Computed values

Formula	Space group	System	lab value	Functional	Remark	Result
TiNb	P4/nmm	-	-	DFT-r2SCAN	-	a 3.285 angstrom; c 6.513 angstrom; theoretical density 6.652 g/cm^3; average nearest-neighbor distance 2.813 angstrom; shortest interatomic distance d_min 2.802 angstrom
Hf3ZrC4(110) slab	P4/mmm	6.9 Å thick film	-	r2SCAN+rVV10+SOC	doubtful: it includes the strain energy of another functional's geometry	surface formation energy 2.14 J m⁻²
PtPdAgGa	P4mm	neutral platinum-on-palladium antisite defect (Pt_Pd), supercell of 32 atoms	-	r2SCAN+SOC	-	density of electronic states g(E) within roughly 0.4 eV on either side of the Fermi level 0.252 states/eV per atom
TiTaW(11-20) slab	P3m1	4.5 Å thick film	-	r2SCAN+D3(BJ)	-	surface formation energy 3.03 J m⁻²
ScFe6Ge4	R-3m	silicon substituting for germanium (Si_Ge) (10-fold site), on 1 of 16 sublattice sites	-	DFT-r2SCAN	not the ground state	density of electronic states g(E) within roughly 0.4 eV on either side of the Fermi level 0.488 states/eV per atom; spin polarisation near the Fermi level -20.90 %; total magnetic moment per cell 62.62 μB; maximum spin magnetic moment on a single atom 2.772 μB
Ca8Mg2In	Imm2	(100) surface, 8.2 Å film	-	DFT-HSE06	-	calculated VBM–CBM gap 0.00 eV
Sc2Ru4GaAl	P4/mmm	tin substituting for gallium (Sn_Ga), on 1 of 4 sublattice sites	-	HSE03	-	density of electronic states g(E) within roughly 0.4 eV on either side of the Fermi level 0.782 states/eV per atom
MgGa2Se3Te	C2	-	-	DFT-r2SCAN	-	enthalpy of formation -0.83 eV atom⁻¹
SnTeS	P42mc	-	-	r2SCAN+D3(BJ)	-	density of electronic states g(E) within roughly 0.4 eV on either side of the Fermi level 0.214 states/eV per atom; G_VRH 10.24 GPa; VRH Young's modulus 27.18 GPa; ΔE_mix vs. P42/nmc SnS2 and P42/nmc SnTe2 67.15 meV/atom; Poisson's ratio (Voigt–Reuss–Hill average) 0.327
wurtz-stannite Ag2CdGeS4	-	carbon substituting for germanium (C_Ge), on 1 of 4 sublattice sites	undoped Ag2CdGeS4 (orthorhombic, Pna2_1, Pna21): band gap 2.32 eV	LC-ωPBE	-	calculated maximum gap around the Fermi energy 6.929 eV; calculated electronic gap between occupied and empty levels 6.929 eV
ScHf2Pt9	P4/mmm	zirconium substituting for hafnium (Zr_Hf), on 1 of 8 sublattice sites	-	PET-OMAD-S (machine-learned potential)	-	ΔE_sub 0.16 eV
MnPdO4	C2/m	2D form, 1 monolayer	-	rVV10	not the ground state; doubtful	mh* (harmonic average over directions) 5.032 m0
Cs3RbCu2As2	Pm	barium substituting for rubidium (Ba_Rb), on 1 of 4 sublattice sites	-	WC	doubtful: it includes the strain energy of another functional's geometry	ΔE_sub -0.17 eV
NbVMn2(110) slab	P4/mmm	6.2 Å thick film	-	vdW-DF2	doubtful: it includes the strain energy of another functional's geometry	surface formation energy 2.17 J m⁻²
CsRbPdSe2	Imm2	(010) surface, 11.4 Å film	-	HSE12	-	IP 4.56 eV
ZrPtSi(10-10) slab	P-62m	20.8 Å thick film	-	PET-MAD-S 1.6+D3(BJ) (machine-learned potential)	-	surface formation energy 2.54 J m⁻²
La3Co2Ga3(010) slab	C2/m	10.9 Å thick film	-	DFT-r2SCAN	-	surface formation energy 1.35 J m⁻²
anti-bixbyite Mg3N2	-	platinum substituting for magnesium (Pt_Mg), on 1 of 24 sublattice sites	-	DFT-PBEsol	-	ΔE_sub 3.67 eV
In3Ga2As5(100) slab	C2	9.4 Å thick film	-	DFT-HSE06	doubtful: the cells may differ in a second way, such as a distortion that only some of them made, so their differences needn't come from the stated change	conduction band minimum below the vacuum level 3.99 eV
Ti3FeN	Cmcm	(110) surface, 8.6 Å film	-	DFT-HSE06	-	density of electronic states g(E) within roughly 0.2 eV on either side of the Fermi level 0.441 states/eV per atom
Sc2HfIr3	P4/mmm	(110) surface, 8.8 Å film	-	TM	-	electron work function 4.25 eV
Sc5SeS5(100) slab	C2/m	10.9 Å thick film	-	DFT-HSE06	doubtful	electron work function 3.27 eV
Hf4S3Se3Te2	Cm	-	-	rVV10	doubtful	density of electronic states g(E) within roughly 0.4 eV on either side of the Fermi level 0.200 states/eV per atom
TaWMo3(010) slab	Cm	8.9 Å thick film	-	DFT-r2SCAN	-	average nearest-neighbor distance 2.665 angstrom; vertical distance between the film's topmost and bottommost nuclei 6.754 angstrom; shortest interatomic distance d_min 2.639 angstrom